Computed values

1. B at the coincidence interface of Ir(111) with TiN(001), one solute atom per 1.02 nm², matched at 16:11 surface cells, rotated by 4.3°, TiN strained by 3.6% and 0.3%: r²SCAN (remark: not checked against measurements; an idealized interface, with no sites tried inside the TiN) free-surface segregation energy from an interstitial site in bulk Ir (negative if bound) (solute on the TiN fracture surface) 0.66 eV